Simulation summary

Calculations on the surface reaction RuH2(PF3)3_ads → RuH2(PF3)2_ads + PF3_ads over Ru(0001) with harmonic transition-state theory on optB88-vdW//rev-vdW-DF2 (remark: the same calculation in rev-vdW-DF2 missed its lab check on barriers; an earlier saddle may be higher) yield a log10 of the forward rate constant in s⁻¹ at 200 °C of 11.2, a log10 of the forward rate constant in s⁻¹ at 300 °C of 11.5 and a log10 of the forward rate constant in s⁻¹ at 400 °C of 11.7.
Calculations on the reaction Mo(EtCp)2* + O* → Mo(cyclo[C(CH2CH2)CHCHCHCH])(EtCp)* + OH* on Mo(110) with harmonic transition-state theory on optB88-vdW//rev-vdW-DF2 (remark: the same calculation in rev-vdW-DF2 missed its lab check on barriers) yield a common logarithm of the rate constant of the forward reaction in s⁻¹ per site, at 200 °C and unit coverages of -3.8, a common logarithm of the rate constant of the forward reaction in s⁻¹ per site, at 300 °C and unit coverages of -1.0, a common logarithm of the rate constant of the forward reaction in s⁻¹ per site, at 400 °C and unit coverages of 1.0 and a log10 of the backward rate constant in site⁻¹ s⁻¹ at 300 °C and unit coverages of 6.8.